DFT results

DFT (r2SCAN) predicts that Cd on Hf's site in monoclinic HfO2 (P21/c) (net spin 1 μB at charge +1 and 0 μB at charge 0) (remark: the same atoms are lower as another defect; such values missed their lab check) has an effective harmonic phonon energy of the q = +1 potential energy curve in the +1/0 configuration coordinate diagram of 24 meV, an energy released on relaxing charge state 0 from the equilibrium geometry of charge state +1 to its own of 0.91 eV, a S_HR in charge state 0, from the geometry of charge state +1 of 23, an effective harmonic phonon energy of the q = 0 potential energy curve in the +1/0 configuration coordinate diagram of 32 meV and a PL band width W(0 K) for electron capture by the +1 state of 0.52 eV.